Computed values

DFT-PBE run on ZrTaSi2 (Pmmm), 4 GPa finished: longest Ta bond length in the first coordination shell = 2.652 Å, relative volume variation = -2.679 %
PET-MAD-S 1.6 (machine-learned potential) run on Li6Mg5Al (P3m1) finished: lowest optical-branch frequency at the BZ center (negative for an imaginary mode) = 77.89 cm-1